At the r²SCAN level, MgRh3Ge7 (R-3c) shows a theoretical energy gap of 0.00 eV.
At the r²SCAN level, La12ZrIn3 (P4/mmm) shows a density of states at the Fermi level of 1.21 per eV per atom.
At the r²SCAN level, CuV2Se4 (Pm) shows a mean net atomic charge of Cu from Bader analysis of 0.45 e, a mean net atomic charge of V from Bader analysis of 1.39 e and a mean net atomic charge of Se from Bader analysis of -0.81 e.
According to r2SCAN+U, Na6MnCl8 (Fm-3m) has a shear modulus of 14.7 GPa, a Young's modulus of elasticity of 36.6 GPa, a Poisson coefficient of 0.24, a calculated density of 2.27 g/cm3, a bulk modulus of 23.7 GPa and a universal anisotropy of 0.23.
According to GW (G₀W₀@r2SCAN), GeAs4Se8 (F-43m) has a theoretical minimum vertical gap between the valence and conduction bands of 1.44 eV, a Z_VBM of 0.75, a quasiparticle weight at the conduction band minimum of 0.76, a theoretical band gap with SOC of 0.91 eV and a theoretical minimum vertical band gap in the presence of SOC of 1.40 eV.
At the r²SCAN level, BaIrPdGa2 (P4/nmm) shows a Vzz(Ba) of -0.49 ×10²¹ V/m², an asymmetry parameter η of the Ba EFG tensor of 0.00, an abs(CQ) for Ba of 2.82 MHz, a highest Ba NQR frequency of 1.41 MHz, a Vzz(Pd) of 10.0 ×10²¹ V/m² and an asymmetry parameter η of the Pd EFG tensor of 0.00.
At the r²SCAN level, Ti2Co3Si2 (R3m) shows a logarithmic derivative of the magnetic moment with respect to volume of 2.18 and a bulk modulus of 199 GPa.
At the r2SCAN shifted to the HSE06 gap level, RbVO2(SeO4)·3H2O (P21) shows a refractive index in the long-wavelength limit of 1.69, an ε∞ of 2.86, an index of refraction at 589 nm of 1.72, a zero-frequency electronic birefringence Δn(0) of 0.116, a refractive-index anisotropy at 589 nm of 0.125 and an Abbe value of 35.